Within r2SCAN+U, spinel Co2GeO4 is found to have an energy of the cheapest swap of two unlike atoms of 1.76 eV.
Within DFT-r2SCAN, orthorhombic Ni3Fe5 [Cmmm] is found to have an energy of the cheapest swap of two unlike atoms of 0.18 eV.
rhombohedral Bi3AsTe6 [R3m] was studied in DFT-r2SCAN, where its energy of the cheapest swap of two unlike atoms equals -0.26 eV.
delafossite AlCuO2 [R-3m] was studied in DFT-r2SCAN, where its energy of the cheapest swap of two unlike atoms equals 5.22 eV.